First-principles data

V_O with 2 La replacing 2 adjacent Hf near the a-HfO2/a-In2O3 interface, depth in a-HfO2 = 1.0 Å, relative to interface 1 by HSE06 (remark: one site in one model; a metastable level; this method missed its lab check) -> trap energy ET − EV for the +2/+1 transition, with respect to the a-In2O3 valence band 1.83 eV, trap energy ET − EV for the +1/0 transition, with respect to the a-In2O3 valence band 0.87 eV